Calculated properties

CH$_3$O* → CH$_3$* + O* on Co/Si-terminated CoSi(100) was studied in harmonic transition-state theory on r2SCAN+rVV10//rev-vdW-DF2 (remark: the same calculation in rev-vdW-DF2 missed its lab check on barriers; the slab's lower magnetic state isn't used), where its log10 of the reverse rate constant in s⁻¹ at 300 °C, per site at unit coverages equals -4.8.